Calculated properties

Within PET-OMat-S (machine-learned potential), Mg3Mn3Se4Te2 [P3m1] (remark: not the ground state) is found to have a formation energy from the elements of -0.7 eV/atom.